Computed values

Compound  Functional  Result
GaP(110)/cubic C(110) stack, coincidence cell 2  r2SCAN+rVV10  shortest distance across 1.84 Å
NaCl(110)/Ag3PS4(100) stack  r2SCAN+rVV10  work of separation 0.341 J/m²; shortest distance across 2.51 Å; interface dipole -0.335 eV